(100) ScF3 at the fivefold site, reaction Sc(tfac)2* + F* → Sc vacancy + ScF(tfac)2(g) (tfac = trifluoroacetylacetonate) at a top Sc atom (originally bonded to 5 F), surface area of 1.62 nm² per cell
functional: r²SCAN+rVV10
remark: not checked against measurements; a state may be metastable; includes a rearrangement of the surface; the vacancy's form may be peculiar to r2SCAN+rVV10
desorption energy (E_des) of the etch product: 4.82 eV

cubic Y2O3 [Ia-3], Si on Y's site next to Zr on Y's site, charge -1, C1 symmetry, atom: the defect's Si, with 2 O as neighbours
functional: r2SCAN
largest eigenvalue of the on-site force-constant matrix (all other atoms held fixed): 24.6 eV/Å²
middle eigenvalue of the on-site force-constant matrix with all other atoms held fixed: 17.9 eV/Å²
on-site IFC (softest axis, other atoms fixed): 4.72 eV/Å²

diamond cubic Si [Fd-3m], Au_Si–Fe_i complex, charge 0, spin 3/2, about Cs symmetry, nucleus: Au with 4 Si at 2.33 to 2.47 Å and 1 Fe at 2.56 Å, part of the defect, 2.56 Å from the atom with the most spin
functional: DD-PBE0 on HSE06 geometries
Voronoi spin population of the atom: 0.009 electrons

NH3 adsorbed on Mo(110) precovered with 2.3 (EtCp) per nm², 1.75 nm² cell
functional: RPBE//rev-vdW-DF2
remark: the same calculation in rev-vdW-DF2 missed its lab check on clean surfaces; the clean surface's cell may differ in width
change in E_ads with respect to the pristine surface (positive = less strongly bound): 0.87 eV

SiO2 with an underlying Si3N4 layer, Si atom (bonded to 4 N at 1.66 to 1.74 Å; 3.1 Å from the defect's centre; 6.8 Å into the amorphous Si3N4 from the other interface) at an N vacancy (charge -3; 4.6 Å into the amorphous Si3N4 from the interface) in a stack
functional: HSE06 ΔSCF
remark: atoms' shifts narrowly missed their lab check; one small model of the interface; atoms move off their sites; the frozen core made Si's shifts 12% too large in test molecules
Si 2p chemical shift from the average binding energy in the bulk-like region of the amorphous Si3N4 in the absence of the defect: -2.50 eV

wz-GaN with a cation-site Cr concentration of 8.33%, fully relaxed, single Ga44Cr4N48 SQS
functional: r2SCAN
remark: not checked against measurements; the gap is narrow, which makes responses unsure
longitudinal bulk acoustic wave velocity along the c axis, open circuit: 7.97 km/s

substitutional F on the O site in amorphous In-Ga-O (In:Ga = 3:1), averaged across sites
functional: HSE06 + transition-state theory with r²SCAN prefactors
remark: a learned potential made the glass; not checked against measurements; a lower hop is often missed; one hop doesn't show how mobile it is
log10 of the F jump frequency per second via the lowest-barrier path, q = +1, at 100 °C: -10.5
log10 of the F jump frequency per second via the lowest-barrier path, q = +1, at 250 °C: -3.7
log10 of the F jump frequency per second via the lowest-barrier path, q = +1, at 400 °C: 0.0

β-Ga2O3 [C2/m], W_Ga defect, charge +1, spin 1, on the Ga site with 6 O at a mean 2.00 Å, about C1 symmetry, nucleus: Ga with 4 O at 1.82 to 1.86 Å, 3.41 Å from the atom with the most spin
functional: r²SCAN on HSE06 geometries
C_Q(⁶⁹Ga): -22.2 MHz
Voronoi spin population of the atom: 0.008 electrons